Simulation summary

| crystal | case | method | remark | base-10 logarithm of the reverse rate coefficient in s⁻¹ at 250 °C |
|---|---|---|---|---|
| clean W(110) | reaction Ta(NMe2)5 → Ta(NMe2)4* + NMe2* (Ta(NMe2)5 = pentakis(dimethylamido)tantalum) at a full inhibitor layer of (dimethylamino)trimethylsilane (bound by SiMe3(NMe2) → SiC5H14N* + ½ H2; 2.0 per nm²), less one molecule per cell,, 1.48 nm² supercell, gas pressure 10 Pa | transition-state theory on r2SCAN+rVV10 | not checked against measurements; a product has no bond to the surface, and might desorb; the top may be a constrained point on the way into the layer; with estimated vibrations | 4.6 |
| clean TiN(100) | reaction RuO4 → RuO3* + O* at a full inhibitor layer of trichloro(propyl)silane (bound by Si(nPr)Cl3 → SiC3H7Cl2* + Cl*; 1.7 per nm²), 1.78 nm² supercell, gas pressure 10 Pa | transition-state theory on optB88-vdW//r2SCAN+rVV10 | not checked against measurements; with estimated vibrations | 9.1 |